DFT results

At the DFT-HSE06 level, Hf9In2Ga25 (C2/m) (close pair) shows a N(E) within ~0.4 eV of EF of 0.219 states/eV per atom. According to DFT-PBEsol, Te substituting for As (site 4 of 4) in AlB3As4 (R3m) (1 in 16) has a N(E) within ~0.4 eV of EF of 0.167 states/eV per atom.